Calculated properties

According to DFT (r2SCAN), orthorhombic Rb₂Mg₂BiAs (Imma) has a hole mass (harmonic mean over directions) of 0.543 m_e and an energy of mixing from RbMgAs and RbMgBi in the P4/nmm structure of 17.62 meV/atom.
At the DFT (PBEsol) level, triclinic AlGa₃PAs₂Sb (P1) shows a hole mass (harmonic mean over directions) of 0.131 m_e and an energy of mixing from Ga4PAs2Sb and Al4PAs2Sb in the I-4 structure of 3.038 meV/atom.
According to DFT-LDA, a two-dimensional crystal of alpha-bismuth telluride (1-layer) has a hole mass (harmonic mean over directions) of 0.483 m_e.
According to DFT (PBEsol), YGe2NbO6 (Amm2) has a hole mass (harmonic mean over directions) of 0.953 m_e.